formula; case; functional; remark; result
a-SiO₂ with an OH site density of 4.1 sites/nm²; "(cyclopentadienyl)tris(dimethylamido)hafnium adsorbed on a full inhibitor layer of trimethoxy(propyl)silane (bound by Si(nPr)(OMe)3 + H* → SiC5H13O2* + CH4O; 2.8 per nm²), surface cell area 1.45 nm²"; HSE06-D3(BJ)//r2SCAN+rVV10; "not checked against measurements; one patch of a glass that a learned potential made; the slab has a lower form"; adsorption energy of the intact molecule, negative when bound -0.72 eV
monoclinic HfO₂; interstitial titanium (Tiᵢ), charge -1, spin 1/2, about C1 symmetry, nucleus: Ti with 6 O at 2.05 to 2.64 Å and 3 Hf at 2.51 to 2.79 Å, part of the defect and with the most spin; DD-PBE0 on HSE06 geometries; "transition-metal guests' couplings missed their lab check; much of the isotropic part may be the PAW potential's error; the orbital term is left out, and may be large"; isotropic HFCC of titanium-47 -15.9 MHz